1. InGaZnO₄ in the amorphous phase, O atom (bonded to 2 In and 1 Zn; 3.64 Å from the defect) at an O vacancy holding one H (charge +1; as H on metal; the missing O was bonded to 3 In and 1 Ga; nearest metals In at 1.9 Å, In at 2.1 Å, Ga at 2.4 Å, In at 2.4 Å and Ga at 3.3 Å): r2SCAN meta-GGA (remark: not checked against measurements; a learned potential made the glass; includes a lasting rearrangement of the glass; without the cell's charged background, about 0.2 eV higher per unit of positive charge; with the core hole its sign may differ) initial-state O 1s binding-energy shift (relative to its element's mean in the defect-free film) -0.18 eV, initial-state O 1s binding-energy shift (relative to the same atom without the defect) 0.14 eV